Simulation summary

| Crystal | System | Functional | Remark | ¹¹⁵In quadrupolar coupling constant C_Q [MHz] | η (EFG) |
|---|---|---|---|---|---|
| amorphous In-Ga-O with In:Ga = 2:1 | In atom (bonded to 5 O; 3.21 Å from the defect) at interstitial H (charge -1; as a hydroxyl; nearest metals Ga at 2.4 Å, In at 2.7 Å, In at 2.8 Å, Ga at 2.8 Å and In at 3.0 Å) | r2SCAN meta-GGA | such values missed their lab check, which had only other elements; a learned potential made the glass; it may ionize in a larger cell; metals trap two of the electrons, and in HSE06 such forms are almost never as stable as charge +1; the sign means little, as η is near 1 | -116 | 0.92 |